Simulation summary

Formula & Space group & Theory & Remark & Peak electron drift velocity at 600 K [10⁷ cm/s] \\
\hline
CaBe2P2 & P-3m1 & ensemble Monte Carlo (on r2SCAN's valleys corrected by HSE06) & still rising where the simulation ends & 0.844 \\